DFT results

Q: What does MP2 (PySCF, basis: jun-cc-pV(Q+d)Z) give for the insertion of N(NH2) into H3Si-SiH3?
A: The product energy relative to separated reactants is -329.61 kJ/mol.

Q: What does MP2 (PySCF) give for the reaction in which AlH inserts into the bond between H3Si and OH?
A: The product energy relative to separated reactants is -172.72 kJ/mol.

Task: estimate the MP2 (Psi4) result for BF insertion into ClH2Si-Cl.
Answer: product energy relative to separated reactants -179.33 kJ/mol

Task: estimate the CCSD(T) (PySCF, basis: cc-pV(T+d)Z) result for the reaction in which AlF inserts into the bond between H3Si and PH2.
Answer: product energy relative to separated reactants -78.99 kJ/mol

Task: estimate the MP2 (Psi4) result for the insertion of SiHF into H3CH2Si-PH2.
Answer: product energy relative to separated reactants -193.15 kJ/mol

Q: What does MP2 (Psi4, basis: jun-cc-pV(Q+d)Z) give for the reaction in which SiH2 inserts into the bond between H3Si and NH2?
A: The product energy relative to separated reactants is -229.06 kJ/mol.